First-principles data

reaction of adsorbed cyclo[CCHCHCHCHCH] with adsorbed O to adsorbed cyclo[CCCHCHCHCH] and OH on Ir(100) | rev-vdW-DF2 (remark: the barrier may be too low, as DFT didn't follow the whole path) | C–H distance in the transition state, breaking bond 1.51 Å | H–O distance in the transition state, forming bond 1.13 Å | magnitude of the imaginary frequency at the transition state in the rigid-slab approximation 756 1/cm | q_Bader(ads) at the TS -0.83 e | ZPE correction to the forward barrier -0.14 eV
breakdown of Al(CH3)F already adsorbed on rhodium (100) into AlF* and CH3* | RPBE//rev-vdW-DF2 (remark: no saddle was found on the path) | E_max(proposed path) − E(adsorbed reactant) 0.00 eV
second transition state in the aqueous cleavage of the Si-Sb bond of SiH2(OH)-SbH2 (a cluster model of antimony-doped silicon) by HF with H3O⁺, 3 further explicit waters, etchant at 1 mol/L, its parts already together, associative path; at this point: Si-Sb breaks and H transfer | ωB97M-V/SMD//B3LYP-D4 | Wiberg bond index (WBI) for the Si-Sb bond to the departing group 0.22 | q_IAO(central Si) 1.36 e | charge of the departing Sb atom in the intrinsic atomic orbital basis -0.46 e
amorphous In-Zn-O with In:Zn = 1:2, O atom (bonded to 2 In and 2 Zn; 3.09 Å from the defect) at an O vacancy (charge 0; the missing O was bonded to 1 In and 3 Zn; nearest metals Zn at 1.5 Å, Zn at 1.7 Å, Zn at 1.8 Å, In at 2.8 Å and In at 2.9 Å) | r²SCAN (remark: such values missed their lab check; a learned potential made the glass) | electric quadrupole coupling constant C_Q of the O-17 nucleus -3.97 MHz | asymmetry ηQ of the quadrupole coupling tensor 0.16
amorphous indium gallium zinc oxide with an atomic ratio of In:Ga:Zn = 1:2:1, O atom (bonded to 1 Ga and 2 Zn; 2.76 Å from the defect) at an O vacancy holding one H (charge -1; as H on metal; the missing O was bonded to 1 In, 1 Ga and 1 Zn; nearest metals Zn at 1.7 Å, Ga at 1.9 Å, In at 2.6 Å, Ga at 3.0 Å and Ga at 3.4 Å) | HSE06 on r2SCAN geometries (remark: such values missed their lab check; a learned potential made the glass; it may ionize in a larger cell; metals trap two of the electrons, and in HSE06 such forms are almost never as stable as charge +1) | electric quadrupole coupling constant C_Q of the O-17 nucleus 5.57 MHz
MgO in Fm-3m, Pd on Mg's site, charge +1, spin 1/2, about D4h symmetry, nucleus: O with 1 Pd at 2.05 Å and 5 Mg at 2.12 to 2.19 Å, 2.05 Å from the atom with the most spin, mean of 4 alike | HSE06 | oxygen-17 hyperfine interaction tensor eigenvalue closest to zero -8.68 MHz | ¹⁷O HFC principal value Aii (second largest in magnitude) -8.77 MHz | ¹⁷O principal hyperfine coupling constant (largest in magnitude) -20.5 MHz | core-polarisation term of the isotropic ¹⁷O HFCC 2.35 MHz
substitutionally Nb-doped HfS2 (P-3m1, 2.08% of Hf sites, 3.1×10²⁰ cm⁻³), bulk layered crystal, periodic array of neutral dopants, at the undoped r2SCAN+rVV10 lattice, site symmetry 2/m, no spin-orbit coupling | LAK on r2SCAN+rVV10 geometries (remark: not checked against measurements; another form is close in energy, and other methods may prefer it) | fraction of the conduction band edge state on niobium 9.7 % | CBM exchange splitting ΔEex (minority − majority) -0.095 eV
4H-silicon carbide in P63mc, O interstitial adjacent to Sc at the Si position, 4H polytype, charge +1, spin 1, on the quasi-cubic site of Si, about C1 symmetry, nucleus: C with 3 Si at 1.82 to 1.85 Å and 1 Sc at 2.08 Å, 3.58 Å from the atom with the most spin | PBEsol on HSE06 geometries (remark: the ground state is unsure) | A_iso(¹³C) 3.96 MHz | anisotropic ¹³C HFC A_aniso (A∥ = A_iso + 2A_aniso) 7.04 MHz | N↑ − N↓ in the atom's Voronoi cell 0.142 electrons
Ni3Si (trinickel silicide) in Pm-3m, Cr diffusion by exchange with a vacancy, substituting for Ni, as a complex with a vacant Ni site | r²SCAN | Bader charge of Cr in the lowest-energy configuration 0.79 e | magnetic moment of Cr in the lowest-energy state 2.78 μB | relaxation volume in the lowest-energy state 0.8 Å³ | shortest Cr–Ni interatomic distance in the most stable configuration 2.42 Å | shortest Cr–Si interatomic distance in the most stable configuration 2.49 Å
ScAl7N8 in Cm, Ag at the Al position, ordered alloy, Wyckoff position 2a, neighbors: 4 N, mean distance 1.91 Å, optimal growth conditions for incorporation on this site, element-referenced chemical potentials Ag: 0 eV, Al: -2.23 eV | r2SCAN with HSE06 band edges (remark: the host itself is unstable; the chemical potentials are unsure; not checked against measurements) | ΔEf(q = +2) with the Fermi energy at the VBM 4.08 eV | ΔEf(q = +1) with the Fermi energy at the VBM 4.44 eV | ΔEf(q = 0) with the Fermi energy at the VBM 5.50 eV | ΔEf(q = -2) with the Fermi energy at the VBM 9.81 eV | defect formation energy with EF halfway between the VBM and CBM 4.46 eV
Cu segregated to the coincidence interface between W(001) and TiN(001), lowest-energy interstitial site, 1 solute per 0.80 nm², 8:9 surface-cell coincidence, twist 45°, TiN strain -0.2% and -0.2% | r²SCAN (remark: not checked against measurements; an idealized interface, with no sites tried inside the TiN) | dopant or impurity segregation energy, bulk W substitutional site as zero (negative if trapped) -2.46 eV
baddeleyite (zirconia), H interstitial adjacent to Sc at the Zr position, charge +1, spin 1/2, about C1 symmetry, nucleus: O with 3 Zr at 2.02 to 2.24 Å, 2.77 Å from the atom with the most spin | r2SCAN on HSE06 geometries (remark: a lower, rearranged state exists; in a test radical the isotropic part was over 25% off the all-electron value) | isotropic hyperfine parameter a for ¹⁷O -11.4 MHz | ¹⁷O dipolar hyperfine coupling T (A∥ = a_iso + 2T) -10.7 MHz